{"formula": "a-InGaZnO4 cooled at a rate of 3 × 10¹² K/s", "case": "Ga atom (bonded to 4 O; 2.78 Å from the defect) at an O vacancy holding one H (charge -1; as H on metal; the missing O was bonded to 3 In; nearest metals In at 1.9 Å, In at 1.9 Å, In at 2.0 Å, Zn at 2.9 Å and Ga at 3.5 Å)", "xc": "r2SCAN meta-GGA", "remark": "such values missed their lab check; a learned potential made the glass; metals trap two of the electrons, and in HSE06 such forms are almost never as stable as charge +1; includes a lasting rearrangement of the glass", "gallium-71 quadrupolar coupling C_Q [MHz]": 16.1, "quadrupolar asymmetry parameter η_Q": 0.55}